- 4H-SiC (space group P6₃mc, #186), P_Si-Nᵢ, 4H polytype, charge +1, C1 symmetry, local vibrational mode: the 2nd highest of 4, mainly a stretch of C-P: r2SCAN ¹²C→¹³C isotope shift of the harmonic frequency for one C atom 1.36 Å from the defect's N -31.4 cm⁻¹
- zinc-blende GaP, S_P-Hᵢ, charge 0, C3v symmetry, local vibrational mode: the highest of 3 found about its light atoms, mainly a stretch of Ga-H: r2SCAN H→D isotope shift of the defect's harmonic vibrational frequency -490.1 cm⁻¹, ratio of harmonic wavenumbers before and after replacing the H atom in the defect with deuterium 1.407